DFT results

[BEEF-vdW on rev-vdW-DF2 geometries] Si(111), with one OH on each top Si atom, ordered monolayer of the silanetriol C8H20O3Si (O-H* + R-Si(OH)3 → O-Si(OH)2R* + H2O, R = octyl) (remark: this kind of calculation missed its lab check; the silanes aren't cross-linked): most favorable packing density by energy per molecule (3.13 or 3.91) = 3.13 molecules/nm²
[optB88-vdW on rev-vdW-DF2 geometries] bare Ta(110) surface, ordered monolayer of the phosphonic acid C12H27O3P (R-PO(OH)2 → RPO3H* + ½ H2, R = dodecyl) (remark: this kind of calculation missed its lab check): grafting density σ with minimum energy per molecule (σ = 3.72, 4.35 or 5.21) = 3.72 molecules/nm²
[r²SCAN+rVV10 on rev-vdW-DF2 geometries] bare Ni(111) surface, ordered monolayer of the thiol C6H6S (R-SH → RS* + ½ H2, R = phenyl) (remark: this kind of calculation missed its lab check; at one density or more, a ring has leant over, and binds through its carbons): grafting density σ with minimum energy per molecule (σ = 3.21, 3.85 or 4.81) = 3.21 molecules/nm²
[rev-vdW-DF2] bare W(110) surface, ordered monolayer of the phosphonic acid C11H23O3P (R-PO(OH)2 → RPO3H* + ½ H2, R = undec-10-enyl) (remark: this kind of calculation missed its lab check): grafting density σ with minimum energy per molecule (σ = 3.54, 4.04 or 4.72) = 4.72 molecules/nm²
[rev-vdW-DF2] bare WC(0001), ending in W, ordered monolayer of the thiol C8H18S (R-SH → RS* + ½ H2, R = octyl) (remark: this kind of calculation missed its lab check): grafting density σ with minimum energy per molecule (σ = 3.9, 4.55 or 5.47) = 3.90 molecules/nm²
[rev-vdW-DF2] bare Ir(111) surface, ordered monolayer of the phosphonic acid C11H25O3P (R-PO(OH)2 → RPO3H* + ½ H2, R = undecyl) (remark: this kind of calculation missed its lab check): grafting density σ with minimum energy per molecule (σ = 3.93, 4.49 or 5.24) = 4.49 molecules/nm²
[optB88-vdW on rev-vdW-DF2 geometries] bare Cu(110) surface, ordered monolayer of the thiol C18H38S (R-SH → RS* + ½ H2, R = octadecyl) (remark: this kind of calculation missed its lab check; without the metal adatoms that real thiolates bind): grafting density σ with minimum energy per molecule (σ = 3.72, 4.46 or 5.58) = 4.46 molecules/nm²
[optB88-vdW on rev-vdW-DF2 geometries] bare Au(111) surface, ordered monolayer of the phosphonic acid C10H6F17O3P (R-PO(OH)2 → RPO3* + H2, R = 1H,1H,2H,2H-perfluorodecyl) (remark: this kind of calculation missed its lab check; without the herringbone reconstruction): grafting density σ with minimum energy per molecule (σ = 2.29, 2.75 or 3.43) = 3.43 molecules/nm²